DFT results

dried amorphous SiO₂ surface with strained, exposed Si and a free OH density of 1.4 nm⁻², C atom (bonded to 3 H and N; one of 2 alike) of intact adsorbed 1,3-dimethylimidazol-2-ylidene, 0.69 nm⁻² coverage | r2SCAN ΔSCF on r2SCAN+rVV10 geometries (remark: its lab check passed, but had no case like this; one small patch, and a learned potential made the glass; the surface is metastable, as it has a lower form) | C 1s binding energy (referenced to the vacuum level of the adsorbate-free surface, calibrated to one measured line): 292.31 eV